Calculations on a surface Si atom (bonded to 3 N; 0.1 Å below the surface's top heavy atom; one of 3 alike) of clean β-Si3N4(10-10) surface with r2SCAN+rVV10 yield a shortest bond length Si-N of 1.63 Å and a longest bond length Si-N of 1.65 Å.